Pd8Cd3Ga (P1) by optPBE-vdW (remark: doubtful: it includes the strain energy of another functional's geometry) => energy of mixing from Pd2Cd and Pd2Ga in the C2/m structure 2.104 meV/atom